At the GGA-PBEsol level, NiAgCu2 [I4/mmm] shows a bulk modulus of 166 GPa.
According to GGA-PBEsol, Zn2SnGeAs4 [I-4] has a bulk modulus of 64 GPa.
At the GGA-PBEsol level, In4GaNAs4 [I-4] shows a bulk modulus of 69 GPa.
According to PET-OMat-S (machine-learned potential), Ir10NiPd [I4/mmm] has a bulk modulus of 296 GPa.
According to PET-OMAD-S (machine-learned potential), Sc10Sb5As3Se2 [Pm] has a bulk modulus of 76 GPa.
At the PET-OMat-S (machine-learned potential) level, NaYTl2Cl6 [R-3] shows a bulk modulus of 16 GPa.
At the GGA-PBEsol level, Ti2Ni3Cu3 [R32] shows a bulk modulus of 182 GPa.
According to r²SCAN+D3(BJ), Hg3In2GaTe3I3 [P31m] has a bulk modulus of 20 GPa.
According to GGA-PBEsol, Hf4Sb2AsP [P-3m1] has a bulk modulus of 127 GPa.
At the PET-MAD-S 1.6 (machine-learned potential) level, In3Al2P5 [C2/m] shows a bulk modulus of 89 GPa.
According to PET-MAD-S 1.6 (machine-learned potential), Ca3AuIn3Ge2 [P-62m] has a bulk modulus of 55 GPa.
According to GGA-PBEsol, MnPt7Si2 [I4/mmm] (remark: not the ground state) has a bulk modulus of 234 GPa.
At the GGA-PBEsol level, Mg2AlGa3O8 [R-3m] shows a bulk modulus of 180 GPa.
According to GGA-PBEsol, In2Ga3As3Sb2 [Cm] has a bulk modulus of 55 GPa.
At the PET-MAD-S 1.6 (machine-learned potential) level, Ga2Al10As7PSb4 [Cm] shows a bulk modulus of 62 GPa.
According to PET-OMat-S (machine-learned potential), Pt10In5Ga [P2/m] has a bulk modulus of 164 GPa.